DFT results

Formula	Symmetry	Case	Theory	Length of lattice vector a [angstrom]	Unit cell dimension b [angstrom]	c-axis length [angstrom]	⟨d⟩ from the doped site to its 3 NNs [angstrom]	Relative variation of the volume per atom [%]
PdS4Sn	C2/m	Br-on-S substitution (Br_S) (next to 1 Pd and 2 Sn), 1 in 36	r2SCAN+D3(BJ)	11.37	3.607	6.195	2.791	1.534